DFT results

With rev-vdW-DF2, we obtain for SnSb2Se2Te2 (R3m, rhombohedral) (uniaxial strain ∥ [1-100]: +2%) a V/N of 29.9 Å³ per atom.

With r²SCAN, we obtain for Sn3SiGe2 (Imm2) (+2% biaxial strain in the (001) plane, other dimensions held) (remark: doubtful) a DOS within ~0.2 eV of E_F of 0.064 states/eV per atom.